Calculations on a Cd atom occupying a Sn lattice site (CdSn) in rutile tin dioxide (charge +1, spin 3/2, about C1 symmetry, nucleus: Sn with 6 O at 1.99 to 2.12 Å, 2.12 Å from the atom with the most spin) with HSE06 (remark: the isotropic part lacks core polarization) yield a smallest-magnitude principal value of the ¹¹⁹Sn hyperfine tensor of 44.2 MHz, a principal ¹¹⁹Sn hyperfine coupling constant of intermediate magnitude of 45.9 MHz and an A(¹¹⁹Sn) principal value (largest in magnitude) of 49.7 MHz.